- Zr2PtPdGa2 (P-6m2): PET-OMAD-S (machine-learned potential) average volume per atom 16.7 Å3/atom